First-principles data

Within spin-polarised G0W0 from r²SCAN, rhombohedral BiFeO₃ is found to have a margin from the conduction edge up to the lowest empty d level by G0W0 from r2SCAN of 0.00 eV.